First-principles data

beta-CuB4O7
functional: r²SCAN+U
shear modulus: 144 GPa
Young's modulus: 356 GPa

tetragonal BaBe2N2 (I4/mcm, No. 140)
functional: diffusion Monte Carlo on cohesion (with LDA's fixed nodes, against r²SCAN)
correction by diffusion Monte Carlo to the cohesive energy: -0.22 eV per atom